Q: What does r²SCAN give for MgZnO2, Pmc2₁ phase, with 12.5% of Mg replaced by Si (2.6 × 10^21 cm^-3) (ordered alloy, periodic array of neutral dopants, at the undoped r2SCAN lattice, no spin-orbit coupling) (remark: the same calculation in HSE06 missed its lab check)?
A: The BM shift (undoped host, RBA, same electron density n) is 2.204 eV, the electron effective mass from the plasma frequency (undoped host, rigid bands, same n) is 0.752 m0 and the bare plasma energy for the same number of electrons in the rigid bands of the undoped host is 3.12 eV.

Task: estimate the r²SCAN result for P on Si's site next to P on Si's site in α-quartz SiO2 (P3221) (net spin 1 μB at charge +1 and 0 μB at charge 0) (remark: one charge is never the lowest (negative U); one vibration describes it poorly; such values missed their lab check).
Answer: SHR in charge state +1, from the geometry of charge state 0 51, effective phonon frequency ħΩ for charge state +1 in the +1/0 configuration coordinate diagram 33 meV, SHR in charge state 0, from the geometry of charge state +1 72, effective phonon frequency ħΩ for charge state 0 in the +1/0 configuration coordinate diagram 29 meV, emission linewidth at 0 K for electron capture by the +1 charge state 0.75 eV and luminescence band width at 0 K for capture of a hole by the defect with charge 0 0.62 eV

Q: What does GGA-PBEsol give for polar orthorhombic (Pca21) Hf0.5Zr0.5O2 with Sn on 6.25% of the cation sites (clamped to the polar phase's (111) plane at +2% biaxial strain, in its own lowest orientation, one quasi-random Hf15Zr15Sn2O64 cell) (remark: not checked against measurements)?
A: The shortest edge length of the pseudo-cubic unit cell is 5.070 Å, the middle pseudocubic lattice parameter is 5.088 Å and the longest pseudocubic lattice constant is 5.307 Å.

Q: What does binary-encounter-Bethe (BEB) theory on G0W0 levels//ωB97X-D3(BJ) give for gaseous n-C5H12 (name: pentane) (remark: not checked against measurements)?
A: The position of the maximum in the electron ionisation cross-section is 72 eV.

Q: What does r²SCAN give for a complex of aluminum-site gallium and aluminum-site magnesium (Ga_Al–Mg_Al) in corundum (Al2O3) (charge -1, atom: Ga with 6 O at 1.87 to 2.10 Å, part of the defect)?
A: The Ga Bader charge q (ground state) is 1.98 e.

Task: estimate the LAK on r2SCAN geometries result for an In atom (bonded to 6 O at 2.07 to 2.32 Å) in non-crystalline In–Ga–Zn oxide with [In]:[Ga]:[Zn] = 4:1:1 (defect-free, quenched sample 7) (remark: such values missed their lab check, which had only other elements; a learned potential made the glass).
Answer: QCC C_Q for In-115 131 MHz

Task: estimate the HSE06 + one-dimensional multiphonon theory result for an oxygen vacancy (V_O) in zircon-type ZrSiO4 (net spin 1 μB at charge +1 and 0 μB at charge 0) (remark: one charge is never the lowest (negative U); other routes probably dominate; such values missed their lab check badly, and real capture can be far faster).
Answer: electron capture cross section by direct multiphonon emission at 300 K for the defect in charge state +1 3.5e-21 cm², electron capture cross section by direct multiphonon emission at 150 K for the defect in charge state +1 6e-22 cm², electron capture cross section by direct multiphonon emission at 450 K for the defect in charge state +1 3.1e-20 cm², direct multiphonon electron capture coefficient at 300 K for the defect in charge state +1 2e-14 cm³/s, local Arrhenius activation energy of the electron-capture cross-section σn at about 300 K, trap charge +1 before capture 0.11 eV and direct NMP hole capture cross section, 300 K, charge state 0 5.9e-24 cm²

Q: What does GGA-PBEsol give for Zn_4 cluster on monolayer MoTe2 (unreacted with the surface) (remark: the same calculation in r2SCAN+rVV10 missed its lab check)?
A: The energy of the non-flat (heaped or upright) geometry referenced to the flat-lying geometry is 0.01 eV.

Task: estimate the HSE result for silicon-site bismuth (Bi_Si) in Si2N2O (Cmc21, no. 36) (charge 0, spin 1/2, about C1 symmetry, nucleus: N with 2 Si at 1.68 Å and 1 Bi at 2.11 Å, 3.95 Å from the atom with the most spin).
Answer: ¹⁴N principal hyperfine coupling constant (smallest in magnitude) 30.5 MHz, principal component of A(¹⁴N) with the second-largest magnitude 30.7 MHz, ¹⁴N HFC tensor principal value of greatest magnitude 68.2 MHz and part of the ¹⁴N hyperfine constant a_iso due to core-electron spin polarization -12.0 MHz

Task: estimate the HSE result for near-interfacial aluminum vacancy in the Al2O3/Al0.25Ga0.75N(0001) system (4.1 Å into the Al0.25Ga0.75N from interface 2, the N face, (000-1), of Al0.25Ga0.75N against Al2O3, at a site bonded to 4 N) (remark: one site in one model; this method missed its lab check).
Answer: vertical CTL from q = -2 to q = -3 with respect to the Al0.25Ga0.75N VBM 3.18 eV, reorganization energy in the final charge state, q = -2 → -3 0.76 eV, vertical CTL from q = -3 to q = -2 with respect to the Al0.25Ga0.75N VBM 1.80 eV, reorganization energy in the final charge state, q = -3 → -2 0.61 eV and ΔQ = (Σ mi ΔR_i²)^½ between charge states -2 and -3 1.8 amu^½ Å

Task: estimate the RPBE on rescaled r2SCAN geometries result for the substitutional Mg-P pair (both on Cu sites) in Cu (Fm-3m, no. 225) (108-site supercell) (remark: the same calculation in r2SCAN missed its lab check on indium's pairs in Cu and Ag).
Answer: maximum binding energy among the configurations examined (attraction positive) 0.064 eV

Task: estimate the RPBE//rev-vdW-DF2 result for the reaction Rh(C2H4)2(acac)* + H* → Rh(C2H4)2* + Hacac* on Rh(100) (Hacac: acetylacetone (enol), acac: acetylacetonate) (remark: this method puts whole depositions too far uphill).
Answer: reaction energy E_rxn, non-interacting separate adsorbates -0.91 eV